Formula & Space group & System & Method & Remark & Segregation energy per Rh atom from the bulk to the relaxed fracture surface (negative for an embrittler) [eV] & Change in relaxed work of separation ΔW_sep/W_sep,0 relative to the pure crystal [%] \\
\hline
Mo & Im-3m & cleavage through a sheet of Rh on Mo sites in the (100) plane, 2.52 Rh per nm² or 1 per 4 primitive cells of the plane, neutral cell, cut between atomic planes 1.58 Å apart & RPBE on rescaled r2SCAN geometries & the same calculation in r2SCAN missed its lab check; may be of another magnetic state & -1.85 & -12.3 \\